Computed values

When a surface Zn atom (bonded to 4 O; 1.3 Å below the adsorbate-free surface's top heavy atom; one of 2 alike) beside reacted HCl (split into Cl (on Zn) and H (on O)) on hydroxyl-terminated wurtzite ZnO(0001) with bridging OH at a surface density of 5.6 nm⁻² (surface concentration Γ = 0.92 nm⁻²) is calculated with PBEsol ΔSCF on r2SCAN+rVV10 geometries (remark: its lab check passed, but had no case like this; the slab has an unscreened polarization field; the slab's own field lowers the top's lines by roughly 0.2 eV against the substrate's; other products may be lower), the core-level Zn 2p3/2 binding-energy shift (relative to the substrate's own line) is 0.43 eV.